First-principles data

Calculations on a polar Pca2_1 ZrO<sub>2</sub>(001) slab between the (110) faces of two tungsten electrodes shorted together (4 cation planes thick, bcc W strained to fit the film, abrupt single-domain model, polarization counted from cubic fluorite, planes counted from the interface that the polarization points away from) with r2SCAN+rVV10 (remark: not checked against measurements) yield an out-of-plane polar offset Δz(cation–anion) at cation plane 2 of 0.30 angstrom and an out-of-plane polar offset Δz(cation–anion) at cation plane 3 of 0.32 angstrom.
With r2SCAN+rVV10, we obtain for a polar Pca2_1 Hf<sub>0.5</sub>Zr<sub>0.5</sub>O<sub>2</sub>(001) slab between the Ti faces of two TiN(111) electrodes shorted together (8 cation planes thick, ordered alloy, rock-salt TiN strained to fit the film, abrupt single-domain model, polarization counted from cubic fluorite, polarized from bottom to top, with one O vacancy between cation planes 5 and 6 from the bottom, on a site that is fourfold in the bulk, one per 79 Å², neutral cell, planes counted from the interface that the polarization points away from) (remark: not checked against measurements; the film became distorted at an interface) an out-of-plane polar offset Δz(cation–anion) at cation plane 2 of 0.26 angstrom, an out-of-plane polar offset Δz(cation–anion) at cation plane 3 of 0.27 angstrom, an out-of-plane polar offset Δz(cation–anion) at cation plane 4 of 0.27 angstrom, an out-of-plane polar offset Δz(cation–anion) at cation plane 5 of 0.26 angstrom, an out-of-plane polar offset Δz(cation–anion) at cation plane 6 of 0.26 angstrom and an out-of-plane polar offset Δz(cation–anion) at cation plane 7 of 0.18 angstrom.
Calculations on a polar Pca2_1 ZrO<sub>2</sub>(001) slab between the C faces of two TaC(111) electrodes shorted together (abrupt-interface monodomain model, film of 8 cation planes numbered in the direction P points, TaC (rock salt) epitaxially strained to the film, P vs. cubic fluorite) with r2SCAN+rVV10 (remark: not checked against measurements; an electrode reconstructed) yield an out-of-plane polar offset Δz(cation–anion) at cation plane 2 of 0.29 angstrom, an out-of-plane polar offset Δz(cation–anion) at cation plane 3 of 0.32 angstrom, an out-of-plane polar offset Δz(cation–anion) at cation plane 4 of 0.32 angstrom, an out-of-plane polar offset Δz(cation–anion) at cation plane 5 of 0.33 angstrom, an out-of-plane polar offset Δz(cation–anion) at cation plane 6 of 0.33 angstrom and an out-of-plane polar offset Δz(cation–anion) at cation plane 7 of 0.32 angstrom.
Calculations on a polar Pca2_1 Hf<sub>0.5</sub>Zr<sub>0.5</sub>O<sub>2</sub>(001) slab between the (111) faces of two platinum electrodes shorted together (8-cation-layer ordered-alloy film, fcc Pt coherently strained to it, single domain, atomically abrupt interfaces, cubic fluorite as the polarization reference, P pointing from layer 1 to the last layer) with r2SCAN+rVV10 (remark: not checked against measurements; the electrode is strained by up to 5.7%; an electrode reconstructed) yield an out-of-plane polar offset Δz(cation–anion) at cation plane 2 of 0.30 angstrom, an out-of-plane polar offset Δz(cation–anion) at cation plane 3 of 0.31 angstrom, an out-of-plane polar offset Δz(cation–anion) at cation plane 4 of 0.31 angstrom, an out-of-plane polar offset Δz(cation–anion) at cation plane 5 of 0.31 angstrom, an out-of-plane polar offset Δz(cation–anion) at cation plane 6 of 0.32 angstrom and an out-of-plane polar offset Δz(cation–anion) at cation plane 7 of 0.34 angstrom.
With r2SCAN+rVV10, we obtain for a shorted capacitor of polar (Pca21) Hf0.5Zr0.5O2 (001) between Rh(110) electrodes (8 cation planes thick, ordered alloy, fcc Rh strained to fit the film, abrupt single-domain model, polarization counted from cubic fluorite, polarized from bottom to top, with one O vacancy in the outermost layer at the bottom interface, one per 79 Å², neutral cell, planes counted from the interface that the polarization points away from) (remark: not checked against measurements) an out-of-plane polar offset Δz(cation–anion) at cation plane 2 of 0.31 angstrom, an out-of-plane polar offset Δz(cation–anion) at cation plane 3 of 0.32 angstrom, an out-of-plane polar offset Δz(cation–anion) at cation plane 4 of 0.32 angstrom, an out-of-plane polar offset Δz(cation–anion) at cation plane 5 of 0.32 angstrom, an out-of-plane polar offset Δz(cation–anion) at cation plane 6 of 0.33 angstrom and an out-of-plane polar offset Δz(cation–anion) at cation plane 7 of 0.35 angstrom.
With r2SCAN+rVV10, we obtain for a shorted capacitor of polar (Pca21) Hf0.5Zr0.5O2 (001) between Nb-ended NbN(111) electrodes (8 cation planes thick, ordered alloy, rock-salt NbN strained to fit the film, abrupt single-domain model, polarization counted from cubic fluorite, planes counted from the interface that the polarization points away from) (remark: not checked against measurements; an electrode reconstructed) an out-of-plane polar offset Δz(cation–anion) at cation plane 2 of 0.24 angstrom, an out-of-plane polar offset Δz(cation–anion) at cation plane 3 of 0.26 angstrom, an out-of-plane polar offset Δz(cation–anion) at cation plane 4 of 0.26 angstrom, an out-of-plane polar offset Δz(cation–anion) at cation plane 5 of 0.26 angstrom, an out-of-plane polar offset Δz(cation–anion) at cation plane 6 of 0.26 angstrom and an out-of-plane polar offset Δz(cation–anion) at cation plane 7 of 0.24 angstrom.
With r2SCAN+rVV10, we obtain for FE ZrO<sub>2</sub>(001) (Pca2_1) between Si-terminated CoSi<sub>2</sub>(001) plates with no voltage across them (8 cation planes thick, fluorite-type CoSi2 strained to fit the film, abrupt single-domain model, polarization counted from cubic fluorite, planes counted from the interface that the polarization points away from) (remark: not checked against measurements) an out-of-plane polar offset Δz(cation–anion) at cation plane 2 of 0.29 angstrom, an out-of-plane polar offset Δz(cation–anion) at cation plane 3 of 0.30 angstrom, an out-of-plane polar offset Δz(cation–anion) at cation plane 4 of 0.30 angstrom, an out-of-plane polar offset Δz(cation–anion) at cation plane 5 of 0.30 angstrom, an out-of-plane polar offset Δz(cation–anion) at cation plane 6 of 0.30 angstrom and an out-of-plane polar offset Δz(cation–anion) at cation plane 7 of 0.29 angstrom.
With r2SCAN+rVV10, we obtain for a polar Pca2_1 Hf<sub>0.5</sub>Zr<sub>0.5</sub>O<sub>2</sub>(001) slab between two RhAl(110) electrodes held at the same potential (8 cation planes thick, ordered alloy, CsCl-type RhAl strained to fit the film, abrupt single-domain model, polarization counted from cubic fluorite, polarized from bottom to top, with one O moved from the film's outermost layer into the electrode at the top interface, one per 79 Å², neutral cell, planes counted from the interface that the polarization points away from) (remark: not checked against measurements; an electrode reconstructed; the defect is spread over several sites) an out-of-plane polar offset Δz(cation–anion) at cation plane 2 of 0.29 angstrom, an out-of-plane polar offset Δz(cation–anion) at cation plane 3 of 0.30 angstrom, an out-of-plane polar offset Δz(cation–anion) at cation plane 4 of 0.31 angstrom, an out-of-plane polar offset Δz(cation–anion) at cation plane 5 of 0.31 angstrom, an out-of-plane polar offset Δz(cation–anion) at cation plane 6 of 0.32 angstrom and an out-of-plane polar offset Δz(cation–anion) at cation plane 7 of 0.33 angstrom.
Calculations on a polar Pca2_1 Hf<sub>0.5</sub>Zr<sub>0.5</sub>O<sub>2</sub>(111) slab between the (0001) faces of two ruthenium electrodes shorted together (6 cation planes thick, ordered alloy, hcp Ru strained to fit the film, abrupt single-domain model, polarization counted from cubic fluorite, with 1/2 O removed for each outermost cation at its top interface, polarized away from the top interface, planes counted from the interface that the polarization points away from) with r2SCAN+rVV10 (remark: not checked against measurements) yield an out-of-plane polar offset Δz(cation–anion) at cation plane 2 of 0.19 angstrom, an out-of-plane polar offset Δz(cation–anion) at cation plane 3 of 0.19 angstrom, an out-of-plane polar offset Δz(cation–anion) at cation plane 4 of 0.19 angstrom, an out-of-plane polar offset Δz(cation–anion) at cation plane 5 of 0.19 angstrom and an out-of-plane polar offset Δz(cation–anion) at cation plane 6 of 0.24 angstrom.
Calculations on a polar Pca2_1 Hf<sub>0.5</sub>Zr<sub>0.5</sub>O<sub>2</sub>(001) slab between the (110) faces of two tungsten electrodes shorted together (8 cation planes thick, ordered alloy, bcc W strained to fit the film, abrupt single-domain model, polarization counted from cubic fluorite, with 1 O removed for each outermost cation at its top interface, polarized toward the top interface, planes counted from the interface that the polarization points away from) with r2SCAN+rVV10 (remark: not checked against measurements) yield an out-of-plane polar offset Δz(cation–anion) at cation plane 2 of 0.23 angstrom, an out-of-plane polar offset Δz(cation–anion) at cation plane 3 of 0.24 angstrom, an out-of-plane polar offset Δz(cation–anion) at cation plane 4 of 0.24 angstrom, an out-of-plane polar offset Δz(cation–anion) at cation plane 5 of 0.24 angstrom, an out-of-plane polar offset Δz(cation–anion) at cation plane 6 of 0.24 angstrom and an out-of-plane polar offset Δz(cation–anion) at cation plane 7 of 0.23 angstrom.
With r2SCAN+rVV10, we obtain for a shorted capacitor of wurtzite Al0.67Sc0.33N (0001) between Al(111) electrodes (8 cation planes thick, ordered alloy with zigzag chains of the rarer cation, fcc Al strained to fit the film, abrupt single-domain model, with 1/3 N removed for each outermost cation at its top interface, polarized away from the top interface, planes counted from the interface that the polarization points away from) (remark: not checked against measurements) an out-of-plane polar offset Δz(cation–anion) at cation plane 2 of 0.52 angstrom, an out-of-plane polar offset Δz(cation–anion) at cation plane 3 of 0.51 angstrom, an out-of-plane polar offset Δz(cation–anion) at cation plane 4 of 0.51 angstrom, an out-of-plane polar offset Δz(cation–anion) at cation plane 5 of 0.51 angstrom, an out-of-plane polar offset Δz(cation–anion) at cation plane 6 of 0.51 angstrom and an out-of-plane polar offset Δz(cation–anion) at cation plane 7 of 0.50 angstrom.
Calculations on a shorted capacitor of polar (Pca21) Hf0.5Zr0.5O2 (001) between CoAl(110) electrodes (8 cation planes thick, ordered alloy, CsCl-type CoAl strained to fit the film, abrupt single-domain model, polarization counted from cubic fluorite, planes counted from the interface that the polarization points away from) with r2SCAN+rVV10 (remark: not checked against measurements; the electrode is strained by up to 6.9%) yield an out-of-plane polar offset Δz(cation–anion) at cation plane 2 of 0.33 angstrom, an out-of-plane polar offset Δz(cation–anion) at cation plane 3 of 0.34 angstrom, an out-of-plane polar offset Δz(cation–anion) at cation plane 4 of 0.34 angstrom, an out-of-plane polar offset Δz(cation–anion) at cation plane 5 of 0.35 angstrom, an out-of-plane polar offset Δz(cation–anion) at cation plane 6 of 0.35 angstrom and an out-of-plane polar offset Δz(cation–anion) at cation plane 7 of 0.37 angstrom.
With r2SCAN+rVV10, we obtain for a shorted capacitor of polar (Pca21) Hf0.5Zr0.5O2 (001) between Mo(110) electrodes (8 cation planes thick, ordered alloy, bcc Mo strained to fit the film, abrupt single-domain model, polarization counted from cubic fluorite, polarized from bottom to top, with one O vacancy between cation planes 7 and 8 from the bottom, on a site that is fourfold in the bulk, one per 79 Å², neutral cell, planes counted from the interface that the polarization points away from) (remark: not checked against measurements) an out-of-plane polar offset Δz(cation–anion) at cation plane 2 of 0.27 angstrom, an out-of-plane polar offset Δz(cation–anion) at cation plane 3 of 0.29 angstrom, an out-of-plane polar offset Δz(cation–anion) at cation plane 4 of 0.29 angstrom, an out-of-plane polar offset Δz(cation–anion) at cation plane 5 of 0.29 angstrom, an out-of-plane polar offset Δz(cation–anion) at cation plane 6 of 0.29 angstrom and an out-of-plane polar offset Δz(cation–anion) at cation plane 7 of 0.28 angstrom.
With r2SCAN+rVV10, we obtain for a polar Pca2_1 Hf<sub>0.5</sub>Zr<sub>0.5</sub>O<sub>2</sub>(001) slab between the Ta faces of two TaN(111) electrodes shorted together (4 cation planes thick, ordered alloy, rock-salt TaN strained to fit the film, abrupt single-domain model, polarization counted from cubic fluorite, planes counted from the interface that the polarization points away from) (remark: not checked against measurements; an electrode reconstructed) an out-of-plane polar offset Δz(cation–anion) at cation plane 2 of 0.35 angstrom and an out-of-plane polar offset Δz(cation–anion) at cation plane 3 of 0.36 angstrom.
Calculations on a shorted capacitor of polar (Pca21) ZrO2 (001) between WSi2(110) electrodes (8 cation planes thick, tetragonal WSi2 strained to fit the film, abrupt single-domain model, polarization counted from cubic fluorite, planes counted from the interface that the polarization points away from) with r2SCAN+rVV10 (remark: not checked against measurements; the electrode is strained by up to 7.2%) yield an out-of-plane polar offset Δz(cation–anion) at cation plane 2 of 0.33 angstrom, an out-of-plane polar offset Δz(cation–anion) at cation plane 3 of 0.34 angstrom, an out-of-plane polar offset Δz(cation–anion) at cation plane 4 of 0.34 angstrom, an out-of-plane polar offset Δz(cation–anion) at cation plane 5 of 0.35 angstrom, an out-of-plane polar offset Δz(cation–anion) at cation plane 6 of 0.36 angstrom and an out-of-plane polar offset Δz(cation–anion) at cation plane 7 of 0.37 angstrom.
With r2SCAN+rVV10, we obtain for a shorted capacitor of polar (Pca21) HfO2 (001) between RhAl(110) electrodes (8 cation planes thick, CsCl-type RhAl strained to fit the film, abrupt single-domain model, polarization counted from cubic fluorite, planes counted from the interface that the polarization points away from) (remark: not checked against measurements) an out-of-plane polar offset Δz(cation–anion) at cation plane 2 of 0.30 angstrom, an out-of-plane polar offset Δz(cation–anion) at cation plane 3 of 0.31 angstrom, an out-of-plane polar offset Δz(cation–anion) at cation plane 4 of 0.31 angstrom, an out-of-plane polar offset Δz(cation–anion) at cation plane 5 of 0.32 angstrom, an out-of-plane polar offset Δz(cation–anion) at cation plane 6 of 0.32 angstrom and an out-of-plane polar offset Δz(cation–anion) at cation plane 7 of 0.33 angstrom.